Computed values

monoclinic AuGa5Te8 (C2), holes
functional: HSE06 + spin-orbit coupling
maximum power factor divided by relaxation time at 300 K with a Seebeck coefficient magnitude of at least 100 μV/K: 5.6 ×10¹⁰ W/(m K² s)